Calculated properties

At the r2SCAN+rVV10 with HSE06 band edges level, Tb on In's site in In7GaP8 [F-43m] (site 24g at 0.0 0.25 0.25, in the growth that favours it most) shows a defect formation energy with EF halfway between the VBM and CBM of 1.81 eV.

According to r2SCAN with HSE06 band edges, O vacancy in Ba4Sb6O19 [I23] (site 2a at 0 0 0, in the growth that favours it most) (remark: further charges may be stable) has a defect formation energy with EF halfway between the VBM and CBM of -0.37 eV.

According to HSE06, a (102) slab of MgBeS2 [I-42d] (S termination above Mg2Be2S2, from the bulk band edges) has an E_vac − E_VBM of 7.0 eV.

At the r²SCAN level, the La–Ti complex (La_Hf–Ti_Hf) in HfZrO4 [Pc] (an ordered alloy) (remark: the host may rearrange around La_Hf–Ti_Hf(+2); the host may rearrange around La_Hf(+1)) shows a binding energy of the complex for (La_Hf–Ti_Hf)²⁺ from La_Hf⁺ + Ti_Hf⁺ (energy cost of separating the pair) of -0.09 eV.

According to r2SCAN+rVV10 with HSE06 band edges, Pr on As's site in orpiment (As2S3) [P21/c] (site 4e at 0.1 0.31 0.23) (remark: further charges may be stable; 4f levels left out) has a (0/2+) transition level above the valence band of 0.73 eV, a (0/2+) transition level below the conduction band of 1.99 eV, a (−/0) acceptor level above the valence band of 2.27 eV and a (−/0) acceptor level below the conduction band of 0.45 eV.

At the DD-RSH-CAM level, N on the Te site (N_Te) in Cu2ZnSiTe2S2 [C2] shows a (−/0) acceptor level above the valence band of 0.08 eV and a (−/0) acceptor level below the conduction band of 2.04 eV.

At the r²SCAN level, the (20-1) surface of Ag2Al2Se3S [C2] (ending in Ag over S, from the bulk band edges) shows a conduction band minimum below the vacuum level of 3.9 eV.

At the r2SCAN+rVV10 with HSE06 band edges level, F on the Te site (F_Te) in BaYCuTe3 [Cmcm] (site 8f at 0 0.36 0.56) shows a (0/+) donor level above the valence band of 1.13 eV and a (0/+) donor level below the conduction band of 0.03 eV.

According to r2SCAN with HSE06 band edges, O on the As site (O_As) in BeZnGe2As4 [I-42m] (remark: further charges may be stable) has an unpaired-spin count for q = 0 of 1 and an unpaired-spin count for q = -1 of 0.00.

According to r2SCAN with HSE06 band edges, B vacancy in YAB (YAl3(BO3)4) [R32] (site 9e at 0.56 0 0.5, in the growth that favours it most) (remark: further charges may be stable) has a defect formation energy with EF halfway between the VBM and CBM of 3.42 eV.

According to r2SCAN+rVV10 with HSE06 band edges, Dy on the Zn site (Dy_Zn) in Zn2TeSe [I-42d] (in the growth that favours it most) (remark: further charges may be stable) has a defect formation energy with EF halfway between the VBM and CBM of 1.63 eV.

According to r²SCAN, a (100) slab of YMg2Co [P-1] (Mg termination above Y) has an electron work function of 3.3 eV.

According to r²SCAN, a random alloy of Al0.625Ti0.375N [P63mc] has a mean absolute spin magnetic moment within Ti atomic spheres of 0.20 μB.

According to r²SCAN, a neutral S vacancy in Cu2BeGeS4 [I-42m] (S-rich) has an E_f of 2.3 eV.

According to r2SCAN+rVV10 with HSE06 band edges, Si on S's site in CsSmSiS4 [P212121] (site 4a at 0.12 0.07 0.22) has an unpaired-spin count for q = +2 of 0.00, an unpaired-spin count for q = +1 of 1, an unpaired-spin count for q = 0 of 0.00, an unpaired-spin count for q = -1 of 1 and an unpaired-spin count for q = -2 of 0.00.

At the r²SCAN level, the S–F complex (S_O–F_i) in quartz (SiO2) [P3_221] shows a metastable (+/2+) double donor level above the valence band of -0.72 eV.